Relaxed structures from a DFT study of an O vacancy near the interface of amorphous La2O3 on amorphous SiO2

They can include metastable forms and reference structures, such as a clean host or a free molecule. Learned potentials proposed many of the starting structures, and made any amorphous part.

A periodic cell (La72O247Si70, charge -2), relaxed in HSE06:
389
Lattice="11 11 0 -11 11 0 0 0 26.0342" pbc="T T T"
Si 1.335 3.778 0.022
La -6.17 10.505 0.108
Si 1.266 14.995 0.082
O -5.36 8.182 0.217
O 0.904 19.287 0.171
O 4.7 5.687 0.26
La -9.758 11.763 0.428
O 7.327 10.768 0.522
La 1.456 11.941 0.477
O 0.633 8.007 0.598
O -3.579 10.92 0.63
O 0.028 3.151 0.738
O 6.488 7.512 0.694
La -2.401 2.784 0.757
O 9.879 11.336 0.759
La -2.262 14.052 0.829
O 2.695 14.527 0.787
O 2.688 3.341 0.857
La -0.805 6.123 0.91
O -1.004 11.466 0.865
O 0.139 14.224 0.95
La -0.761 17.634 0.876
O -8.088 10.288 1.1
O 3.509 11.159 1.072
La 2.676 6.729 1.405
La 2.753 18.354 1.372
O -4.816 14.255 1.542
O 6.032 14.484 1.492
O -2.185 4.629 2.212
O -2.166 16.027 2.231
La -3.803 9.055 2.435
O -5.71 10.67 2.402
O -1.998 7.575 2.488
La 7.197 9.018 2.528
O 0.94 17.358 2.551
O -1.4 19.445 2.582
O 0.839 5.845 2.652
La -4.59 16.405 2.712
La -4.353 5.543 2.768
O -9.767 11.971 2.844
O 4.228 16.967 2.849
O 1.33 11.693 2.918
O 8.429 12.867 2.852
O 4.04 5.583 3.036
O 5.6 10.551 3.025
O -2.354 13.112 2.956
O 2.84 8.235 3.198
La 2.793 15.216 3.211
La 3.3 10.451 3.3
La 10.03 10.961 3.289
La -0.9 11.178 3.317
La 2.621 3.724 3.378
O -8.252 8.408 3.444
La -4.64 12.572 3.421
La 6.139 12.754 3.355
La -7.942 10.714 3.508
O 6.321 7.455 4.058
O -4.643 7.644 4.091
O -6.948 13.16 4.079
La -0.116 7.324 4.192
O -3.125 10.348 4.219
O 3.822 13.426 4.228
La -1.399 14.996 4.24
La 0.189 18.649 4.239
La -1.511 3.743 4.288
O -4.089 4.265 4.52
O -4.061 15.154 4.538
O 8.182 10.017 4.715
O 1.048 14.939 4.688
La 3.917 7.083 4.929
La -6.924 7.283 4.946
O -0.269 9.489 4.923
O 0.524 20.939 4.851
O -0.962 1.563 5.038
O 0.908 3.578 4.968
O -0.603 12.699 5.043
La 1.682 12.762 5.404
O -1.158 5.717 5.632
O 6.422 12.669 5.596
O 3.627 16.09 5.569
O 3.506 4.886 5.691
O -1.019 16.874 5.662
O 2.861 10.651 5.8
O -4.551 12.521 5.755
La 1.116 1.459 5.874
O 1.635 7.314 5.947
La -3.547 8.604 6.045
O -7.915 10.739 6.034
La 7.335 8.399 6.13
O 1.806 18.402 6.112
La -5.624 14.532 6.157
La 5.345 14.624 6.182
La 8.354 11.839 6.423
La -2.405 11.998 6.366
La 1.468 16.187 6.723
La 1.403 5.1 6.783
La 1.167 9.491 6.84
O 5.105 8.107 6.909
O -5.685 8.232 6.886
La 1.393 20.459 7.055
O 1.658 13.772 7.541
O -2.28 3.049 7.575
O -3.564 10.374 7.59
O -2.188 14.037 7.564
O 7.208 10.233 7.651
La 4.742 10.381 7.749
La -6.108 10.592 7.688
O 10.587 11.029 7.681
O 1.433 2.744 7.788
La -2.255 5.574 7.792
O -2.259 7.876 7.847
O -0.486 11.13 7.842
La -2.164 16.569 7.825
O -2.264 18.848 7.931
O -4.731 15.915 8.03
O -4.741 4.926 8.079
O 5.03 12.989 8.218
O -5.986 13.024 8.308
O -0.125 5.241 8.627
O 2.652 9.75 8.578
O -0.041 16.143 8.568
O -8.144 9.934 8.691
O 2.936 16.395 8.822
O 2.877 5.383 8.857
La 4.798 6.734 9.041
La -6.147 6.82 9.034
La -0.308 13.59 8.975
La -0.479 2.837 9.212
La 9.288 9.746 9.162
La -1.759 9.778 9.172
La -3.937 13.919 9.22
La 7.018 13.861 9.217
La 3.215 13.936 9.292
La -7.845 13.926 9.374
O -5.777 9.133 9.831
O 5.04 9.14 9.816
O 8.88 12.322 10.034
O -2.065 12.386 10.048
O -2.451 4.457 10.143
O -2.54 15.599 10.106
La 1.173 16.977 10.402
La 1.156 6.066 10.461
O 0.011 19.515 10.463
O 0.121 8.538 10.579
O 1.168 14.588 10.619
O 1.135 3.674 10.76
La 2.736 9.734 10.813
O 2.614 12.155 10.771
La -8.075 9.829 10.888
O -8.336 12.217 10.928
O -4.872 6.551 11.1
O 6.075 6.598 11.121
O 3.149 7.234 11.149
O 3.198 18.241 11.097
O -2.525 9.828 11.431
O 8.444 9.805 11.405
O 6.513 13.341 11.547
O -4.475 13.418 11.534
O 4.164 14.743 11.488
O -6.846 14.806 11.513
La -4.608 8.826 11.709
La 6.317 8.86 11.68
La -2.991 5.294 12.111
La -3.004 16.366 12.098
La 8.53 12.121 12.212
La -2.446 12.18 12.201
O -6.129 10.514 12.449
Si 5.376 14.113 12.384
Si -5.617 14.177 12.38
O 4.823 10.495 12.501
La 2.009 13.518 12.453
La 2.003 2.593 12.575
O -0.337 17.233 12.598
La -0.739 19.718 12.599
O -0.265 6.269 12.709
La -0.723 8.743 12.667
La 4.253 17.049 12.722
La 4.244 6.1 12.808
O 0.036 1.452 13.013
O -9.466 9.699 13.002
O 0.031 12.474 13.014
O 1.538 9.703 13.09
O 5.994 15.392 13.145
O 1.924 15.994 13.126
O -2.161 14.395 13.214
O -5.01 15.444 13.169
O -2.157 3.344 13.253
O 1.995 5.037 13.287
O -2.806 7.538 13.333
O 4.599 13.045 13.378
O -6.367 13.08 13.367
O -2.821 18.6 13.37
Si -6.264 11.481 13.706
Si 4.72 11.449 13.77
Si 0.575 16.598 13.778
Si 0.616 5.612 13.901
O -5.301 7.613 13.877
O 5.681 7.705 13.881
O -1.501 10.719 13.987
O 9.512 10.674 13.963
Si -0.395 0.755 14.42
Si -8.955 10.182 14.436
O -7.705 11.234 14.419
Si -0.407 11.804 14.433
Si 2.021 10.201 14.533
O 3.298 11.212 14.518
Si -3.851 7.689 14.573
Si 7.124 7.759 14.601
Si -1.522 3.46 14.722
O -0.221 4.45 14.684
O -4.948 11.323 14.664
O 6.036 11.33 14.736
Si -1.556 14.518 14.692
O -0.263 15.52 14.668
O 0.999 17.819 14.829
O 0.973 6.779 15.034
O -8.41 8.867 15.233
O -10.137 11.029 15.188
O 0.838 11.1 15.227
O -1.042 2.005 15.285
O -3.64 9.124 15.315
O -1.071 13.069 15.265
O 2.458 8.904 15.414
O 7.336 9.157 15.405
O 3.548 17.302 15.366
O 3.553 6.402 15.507
O -2.676 4.085 15.698
O -3.521 6.576 15.71
O -2.738 15.114 15.652
O -3.601 17.595 15.709
Si 2.277 18.35 15.655
Si 2.238 7.375 15.846
Si -4.267 10.484 15.879
Si 6.688 10.506 15.994
O -5.366 15.773 16.225
O 5.706 15.766 16.192
Si -3.696 5.128 16.387
Si -3.763 16.143 16.366
O -3.135 11.368 16.621
Si 4.285 16.416 16.573
Si 4.237 5.438 16.677
O 7.806 11.391 16.768
O -5.434 10.163 16.945
O 3.092 4.343 17.02
O 5.492 10.181 17.022
O 3.196 15.29 16.972
O 2.132 18.391 17.265
O 2.138 7.371 17.465
O 1.041 13.855 17.67
O 0.968 2.925 17.826
O 4.514 17.468 17.779
O -3.329 5.171 17.977
O 4.491 6.383 17.962
Si -2.64 12.11 17.96
O -1.037 12.306 18.01
O -3.377 16.124 17.952
Si 8.278 12.146 18.121
O -3.372 13.541 18.145
O -1.104 1.349 18.167
O 7.586 13.618 18.197
Si 2.435 14.5 18.161
Si 2.381 3.573 18.256
Si 3.358 18.473 18.333
Si 3.381 7.435 18.535
O -7.04 8.934 18.544
Si -5.739 9.873 18.494
Si 5.281 9.867 18.601
O 3.424 13.336 18.647
O 4.001 8.888 18.666
O -7.566 13.414 18.651
Si -0.194 13.522 18.665
Si -0.241 2.535 18.844
O -1.175 14.81 18.783
Si -2.794 14.899 18.832
Si -2.852 3.945 18.933
O -1.237 3.808 19.053
O -4.443 9.146 19.186
O 6.632 9.236 19.207
O -6.091 11.265 19.238
O -3.013 11.271 19.273
O 4.847 11.25 19.328
O 1.974 15.501 19.358
O 1.992 4.561 19.486
O 7.847 11.441 19.481
O 2.827 17.945 19.727
Si -7.176 12.326 19.775
Si 3.767 12.299 19.844
O 2.886 6.951 19.972
O 9.212 9.305 20.094
Si -3.291 9.911 20.052
O 0.345 13.137 20.145
O -8.497 11.524 20.231
O 0.413 2.124 20.277
O -1.867 9.172 20.323
Si 7.692 10.002 20.273
O 2.417 11.557 20.343
O -3.445 4.114 20.431
O -3.244 14.986 20.375
Si 2.559 16.538 20.444
Si 2.508 5.55 20.665
O 3.971 15.897 20.894
O -6.537 13.175 20.998
O 4.358 13.223 21.039
O 0.424 19.163 21.048
Si -9.802 11.961 21.102
Si 1.068 12.041 21.103
O 3.823 4.806 21.229
Si -0.655 20.362 21.24
O 0.021 10.834 21.288
O 0.19 21.742 21.257
O 0.476 8.267 21.388
Si -0.678 9.39 21.443
O -3.999 10.279 21.446
O 1.592 16.918 21.687
Si 4.359 14.632 21.808
O 1.475 5.935 21.859
Si -6.52 14.513 21.901
Si -3.616 3.917 22.019
Si -3.441 14.762 21.955
O -8.085 8.144 22.101
Si 1.411 18.488 22.128
Si 6.236 9.901 22.227
O -5.019 14.881 22.294
O 5.81 14.906 22.426
Si 1.369 7.457 22.497
O -9.183 12.499 22.5
O 1.513 12.698 22.514
O -2.955 13.292 22.465
O 8.011 13.543 22.593
O 2.908 7.935 22.695
O -1.334 20.2 22.678
O -3.002 5.187 22.798
O -2.666 15.885 22.791
O -1.438 9.304 22.854
O -6.212 9.772 22.909
Si -4.646 10.147 22.887
O 3.302 14.619 23.032
O 6.457 11.413 23.115
Si -7.11 8.482 23.319
O -7.311 14.211 23.288
O 7.151 8.976 23.362
O 0.897 18.773 23.625
O -6.069 7.322 23.717
O -4.595 11.567 23.652
Si 7.424 12.53 23.735
Si 2.334 13.465 23.686
Si 8.646 8.647 23.776
O -3.843 9.049 23.755
Si -8.422 13.092 23.796
O 0.653 7.697 23.933
Si -3.391 12.653 23.901
Si 3.784 8.353 24.005
O 4.244 9.853 24.018
Si -2.285 8.698 24.06
O -2.134 18.076 24.069
Si -2.892 5.673 24.335
O -2.153 7.118 24.306
O 5.024 7.368 24.32
Si -2.676 16.565 24.265
O 8.695 11.879 24.549
O 1.443 2.879 24.647
O -10.063 10.394 24.594
O -2.145 11.867 24.586
O 1.242 14.177 24.649
O -7.956 8.803 24.674
O 3.325 12.673 24.667
O -4.213 16.591 24.837
Si 1.329 19.883 24.781
O -7.575 12.227 24.865
O 6.573 13.291 24.894
O -3.938 13.726 24.93
O -4.368 5.899 25.031
O 1.066 10.164 25.077
Si -5.625 6.941 25.248
Si 1.18 8.6 25.247
O 9.066 9.296 25.214
O -2.096 4.722 25.309
O 2.791 8.131 25.31
O -1.757 15.9 25.37
O -1.855 9.367 25.454
La 5.084 11.134 25.533
Si 5.777 6.662 25.564
La -6.05 14.479 25.747
La 4.785 14.75 25.681
Si 8.748 10.774 25.79
O 1.278 5.348 25.856
Si -2.146 10.9 25.933
O 4.251 16.998 25.886
O 1.176 16.566 26
